Computed values

formula, space group, system, functional, remark, result
HfV2Rh9, P-3m1, -, PBEsol, -, lowest optical phonon at the zone centre (negative if imaginary) 95.00 cm⁻¹
AlAsSeZn, R3m, -, PBEsol, -, mean electronic relative permittivity 8.456; long-wavelength refractive index (mean over directions) 2.908
Cs2Pt3Te4, Fmmm, -, LDA, -, calculated smallest direct gap 0.907 eV
CuPb2P3, Imm2, -, vdW-DF2, -, density of states within about 0.2 eV of the Fermi level 0.272 states/eV per atom
Al3CdInO8Zn, Cm, -, HSE06, -, highest zone-centre vibration of the computed cell 788.4 cm⁻¹; energy of mixing from CdZnIn4O8 and CdZnAl4O8 in the R3m structure 56.97 meV/atom
Zn4S2SeTe, P3m1, -, M11, -, calculated smallest direct gap 5.985 eV
Mg4SSeTe2, Amm2, -, PBEsol, -, shear modulus (Hill average) 13.57 GPa; Young's modulus (Hill average) 36.83 GPa; Poisson's ratio (Hill average) 0.357; longitudinal speed of sound in a polycrystal 4.255 km/s; transverse speed of sound in a polycrystal 2.006 km/s
C3NTi3W, R3m, -, PBEsol, -, calculated band gap 0.0 eV
CSi7, I-42m, -, PBEsol, without LO-TO splitting, highest zone-center phonon 696 cm⁻¹
Co3PtRu2Ta2, C2/m, -, HSE06, -, elastic Debye temperature 472.2 K
Al3PSb2, P3m1, [0001] axis strained uniaxially by -0.8%, r²SCAN, without LO-TO splitting, highest zone-center phonon 442 cm⁻¹
CdPb2S3, Immm, -, r²SCAN, -, formation energy -0.7 eV per atom